Calculated properties

hexagonal BaGa3 (P6_3/mmc) / PBEsol / lowest zone-center optical phonon frequency (negative if imaginary): 46.78 cm^-1
Nb6MoRu (I4/mmm), Au substituting for Ru, 1 in 4 / PBEsol / DOS near EF (about ±0.4 eV): 0.741 states/eV per atom